Calculated properties

According to hybrid DFT (HSE06), a (101)-oriented surface of Ru4Zr5Sc in P4/mmm (slab thickness = 12.7 Å) has a vacuum work function of 3.7 eV. At the hybrid DFT (HSE06) level, a (11-20) film of AuLaAs (thickness: approx. 9 Å, indexing: ordered cell) shows a vacuum work function of 4.1 eV. According to DFT (PBEsol), a (001)-oriented surface of PaCl4 (protactinium tetrachloride) in I41/amd (slab thickness = 11.2 Å) (remark: doubtful) has a vacuum work function of 4.5 eV. At the DFT (PBEsol) level, a (110)-oriented surface of NiRu2GeSi2 in P4/mmm (slab thickness = 4.2 Å) shows a vacuum work function of 4.9 eV. According to DFT (PBEsol), a (111)-oriented surface of Co6BSn2 in Fm-3m (slab thickness = 12.9 Å) has a vacuum work function of 4.9 eV. At the DFT (PBEsol) level, a (11-20) film of IrLa2Ca (thickness: approx. 8 Å, indexing: ordered cell) shows a vacuum work function of 2.9 eV. At the MVS level, a (110)-oriented surface of InZnAuSc in F-43m (slab thickness = 11.7 Å) shows a vacuum work function of 4.3 eV. At the DFT (PBEsol) level, a (11-20)-oriented surface of In3CuAg4 in P3m1 (slab thickness = 6.1 Å) shows a vacuum work function of 4.2 eV. At the v2-sregTM level, a (010)-oriented surface of AlIr2Mg2 in Immm (slab thickness = 5.6 Å) shows a vacuum work function of 3.9 eV. At the DFT (PBEsol) level, a (100)-oriented surface of CoSmSb2 in P4/nmm (slab thickness = 4.3 Å) shows a vacuum work function of 4.1 eV. According to hybrid DFT (HSE06), a (10-10)-oriented surface of Sc2MgN in P63/mmc (slab thickness = 8.3 Å) has a vacuum work function of 3.0 eV. At the vdW-DF2 level, a (100)-oriented surface of SnZr3N in Cmcm (slab thickness = 6.9 Å) shows a vacuum work function of 3.8 eV. According to BEEF-vdW, a sheet of PtTa2Se6 has a vacuum work function of 5.2 eV. At the DFT (r2SCAN) level, the (10-10) surface of Hf4CN3 in P-3m1 (10.9 Å film) shows a vacuum work function of 3.5 eV. According to r2SCAN+SOC, the (100) surface of Ba2SrAg in Pnma (12.7 Å film) has a vacuum work function of 2.4 eV. According to DFT (PBEsol), a sheet of Mo2W2NbS10 has a vacuum work function of 5.8 eV. According to hybrid DFT (HSE06), a (110)-oriented surface of NiRuTi2Ge2 in Pmn21 (slab thickness = 9.7 Å) has a vacuum work function of 4.2 eV. According to DFT (r2SCAN), a (110)-oriented surface of Fe4MoV5 in P4/mmm (slab thickness = 4.1 Å) (remark: doubtful) has a vacuum work function of 4.5 eV. According to HSEsol, the (010) surface of CrMoAs2 in Pmc21 (18.7 Å film) has a vacuum work function of 3.2 eV. According to hybrid DFT (HSE06), a (100)-oriented surface of Pt2HfScSr in I-4m2 (slab thickness = 9.1 Å) has a vacuum work function of 3.4 eV. At the hybrid DFT (HSE06) level, a (001)-oriented surface of β-Mn-type Al2Mo3C (slab thickness = 3.4 Å) shows a vacuum work function of 4.1 eV. According to hybrid DFT (HSE06), a (100)-oriented surface of RhRuCaC2 in I-4m2 (slab thickness = 3.7 Å) (remark: doubtful) has a vacuum work function of 4.7 eV. According to r2SCAN+D3(BJ)+SOC, a (110)-oriented surface of HfScN2 in P4/mmm (slab thickness = 11.2 Å) has a vacuum work function of 1.9 eV. According to DFT (r2SCAN), a (10-10)-oriented surface of PtCo2Fe3 in P-3m1 (slab thickness = 3.5 Å) has a vacuum work function of 4.0 eV. According to DFT (PBEsol), a (11-20) film of IrCo2Ni (about 8 Å thick) has a vacuum work function of 4.7 eV. At the DFT (PBEsol) level, a (001)-oriented surface of Ag3Pd4 in I4/mmm (slab thickness = 14.0 Å) shows a vacuum work function of 4.5 eV. At the DFT (PBEsol) level, a (100)-oriented surface of CuNi2Zr in I4/mmm (slab thickness = 3.8 Å) shows a vacuum work function of 4.0 eV. According to DFT (r2SCAN), a (110)-oriented surface of CrW3 in Fm-3m (slab thickness = 4.4 Å) has a vacuum work function of 4.6 eV. According to HISS, a (101)-oriented surface of WSc in P4/nmm (slab thickness = 11.8 Å) has a vacuum work function of 3.8 eV. At the DFT (PBEsol) level, a (0001)-oriented surface of SnPtMg2 in P63/mmc (slab thickness = 12.6 Å) shows a vacuum work function of 2.7 eV. At the DFT (PBEsol) level, a (110) film of WRh8 (about 11 Å thick ({100} on the underlying cubic axes), with Pt for the outermost Rh) shows a vacuum work function of 5.4 eV. According to BEEF-vdW, a (110)-oriented surface of RhRuHf2 in Fm-3m (slab thickness = 9.1 Å) has a vacuum work function of 4.4 eV.